First-principles data

FeSi-type ruthenium monosilicide in P2_13, +0.75% (001) biaxial strain; PBEsol+DMFT; largest persistent d-electron local moment in the paramagnet 0.051 μB; maximum equal-time d-shell moment 1.420 μB